## Ni-decorated Σ7(321)/[-111] STGB in fcc-Rh, with 1.23 solute atoms per square nanometre
RPBE results
remark: the same calculation in r2SCAN missed its lab check
ΔE_seg of the lowest-energy segregation site vs. the most stable bulk Rh site (negative = favourable): -0.24 eV

## P diffusion along the coincidence interface of Rh(111) with Al-terminated α-Al2O3(0001), commensurate 3:1 interface supercell, rotated 30°, Al2O3 strained -2.2%/-2.2%
PBEsol results
remark: the same calculation in r2SCAN missed its lab check; an idealized interface; the cell's two interfaces act on each other across the thin layer
energy of the segregated solute minus that at its most stable site in bulk Rh: -0.87 eV